HSE06 run on Cu2InRuO6 (P-1) finished: calculated bandgap = 1.86 eV
HSE06 run on Na2NiSeS (Cmc21) finished: calculated bandgap = 2.16 eV
r2SCAN run on Na2RhH2F8 (C2/m) finished: calculated bandgap = 0.68 eV
r2SCAN+rVV10 run on NH4Au(SCN)2 (C2/c) finished: calculated bandgap = 2.75 eV